| crystal | symmetry | case | theory | calculated electronic band gap [eV] |
|---|---|---|---|---|
| IrPdCuAl | F-43m | -1% uniaxial strain along [110] | r²SCAN | 0.00 |